At the r2SCAN level, SiO2: α-quartz with 1 B and 2 N added, and 1 O and 1 Si removed, structure c74516 shows an energy relative to the initial configuration of -2.42 eV.
According to PBEsol, Si: silicon with 3 Si and 1 H added, in charge state +1, structure 04af26 has an energy relative to the initial configuration of 0.75 eV.
According to PBEsol, InP: the InP(110) surface with 2 O, 1 Si and 2 H added, structure 6083f6 has an energy relative to the initial configuration of -0.47 eV.
According to r2SCAN, Al2O3: α-Al2O3 with 1 O and 1 H added, in charge state −1, structure 2407b0 has an energy relative to the initial configuration of -1.35 eV.